When tetragonal Ta2NbW2Mo (No. 107) is calculated with BLYP (remark: doubtful: it includes the strain energy of another functional's geometry), the energy of mixing ΔE_mix (reference states: Ta3W2Mo and Nb3W2Mo, both in space group P4/mmm) is -0.076 meV atom⁻¹.